DFT results

HSE06 run on (110)-oriented CdHg2Se2Te surface (Cmc21, #36), 13.2-Å-thick slab (remark: doubtful: it includes the strain energy of another functional's geometry) finished: surface energy = 0.2 J/m2
PBEsol run on Pd5Zn (P-62m), (10-10) surface, 16.3 Å film finished: surface energy = 2.0 J/m2
r2SCAN run on InAl3Sb4 (R3m), (11-20) surface, 4.4 Å film finished: surface energy = 0.5 J/m2
PBEsol run on In3Sb2 (P-3m1), (10-10) surface, 12.7 Å film finished: surface energy = 0.5 J/m2
HSE06 run on (101)-oriented Pd5Cu4 surface (I4/mmm, #139), 13.4-Å-thick slab (remark: doubtful: it includes the strain energy of another functional's geometry) finished: surface energy = 1.5 J/m2
r2SCAN+rVV10 run on (100)-oriented SrCo2N2 surface (I4/mcm, #140), 9.0-Å-thick slab finished: surface energy = 2.3 J/m2
PBEsol run on FeCoSi (Pnma), (010) surface, 5.6 Å film finished: surface energy = 2.5 J/m2
HSE06 run on SnGe4S4Te (R3m), (11-20) surface, 7.8 Å film (remark: doubtful: it includes the strain energy of another functional's geometry) finished: surface energy = 0.0 J/m2